LAK on r2SCAN geometries predicts that an In atom (bonded to 5 O; to 6 O without the defect; 2.35 Å from the defect) at an O vacancy holding one H (charge +1; as H on metal; the missing O was bonded to 2 In and 1 Zn; nearest metals Zn at 1.9 Å, In at 2.1 Å, In at 2.3 Å, Ga at 3.2 Å and Ga at 3.3 Å) in a-InGaZnO₄ cooled at a rate of 270 × 10¹² K/s (remark: such values missed their lab check, which had only other elements; a learned potential made the glass) has a C_Q(¹¹⁵In) of 221 MHz.